formula  space group  case  method  remark  D(E) averaged from about 0.4 eV below to about 0.4 eV above E_F [states/eV per atom]
TiSn3S7Te  P3m1  +1.2% uniaxial strain along [11-20]  rev-vdW-DF2  doubtful: the average over energy may be far from the value at the Fermi level itself, and can even change the other way  0.353
Ba2AgAuIn intermetallic  Imm2  -  SCAN+rVV10  -  0.590